- single Al adatom at an A-type step on Al(111) with 50% Ge in the edge row, at every other site: transition-state theory on RPBE with r2SCAN+rVV10's prefactor (remark: the same calculation in r2SCAN+rVV10 missed its lab check on barriers; the adatom is metastable, as it's lower once it enters or rearranges the surface; the added element's arrangement is assumed) per-path rate constant for interlayer hopping down the step at 25 °C 1.1e+06 s⁻¹, per-path rate constant for interlayer hopping down the step at 100 °C 2.1e+07 s⁻¹, per-path rate constant for interlayer hopping down the step at 250 °C 6.1e+08 s⁻¹, per-path rate constant for interlayer hopping down the step at 400 °C 4e+09 s⁻¹
- Ru(0001) B step with a triangular microfacet, W at every third edge position and a single Ru adatom at it: transition-state theory on RPBE with PBEsol's prefactor (remark: the same calculation in r2SCAN+rVV10 missed its lab check on barriers; the added element's arrangement is assumed) per-path rate constant for interlayer hopping down the step at 25 °C 320 s⁻¹, per-path rate constant for interlayer hopping down the step at 100 °C 32000 s⁻¹, per-path rate constant for interlayer hopping down the step at 250 °C 6.1e+06 s⁻¹, per-path rate constant for interlayer hopping down the step at 400 °C 1.1e+08 s⁻¹
- single Cu adatom at an A-type step on Cu(111) with 50% Zn in the edge row, at every other site: transition-state theory on PBEsol with r2SCAN+rVV10's prefactor (remark: the same calculation in r2SCAN+rVV10 missed its lab check on barriers; the added element's arrangement is assumed) per-path rate constant for interlayer hopping down the step at 25 °C 110 s⁻¹, per-path rate constant for interlayer hopping down the step at 100 °C 13000 s⁻¹, per-path rate constant for interlayer hopping down the step at 250 °C 3e+06 s⁻¹, per-path rate constant for interlayer hopping down the step at 400 °C 6.1e+07 s⁻¹
- lone rhodium adatom at a B step on Rh(111) whose edge has cobalt in every second site: transition-state theory on r2SCAN+rVV10 with PBEsol's prefactor (remark: this method missed its lab check on barriers; the added element's arrangement is assumed) per-path rate constant for interlayer hopping down the step at 25 °C 5.5 s⁻¹, per-path rate constant for interlayer hopping down the step at 100 °C 1100 s⁻¹, per-path rate constant for interlayer hopping down the step at 250 °C 490000 s⁻¹, per-path rate constant for interlayer hopping down the step at 400 °C 1.4e+07 s⁻¹
- Ag adatom at a close-packed Mo(110) step: transition-state theory on r2SCAN+rVV10 (remark: this method missed its lab check on barriers; the slab's magnetism may be an artefact) per-path rate constant for interlayer hopping down the step at 25 °C 19000 s⁻¹, per-path rate constant for interlayer hopping down the step at 100 °C 650000 s⁻¹, per-path rate constant for interlayer hopping down the step at 250 °C 3.6e+07 s⁻¹, per-path rate constant for interlayer hopping down the step at 400 °C 3.4e+08 s⁻¹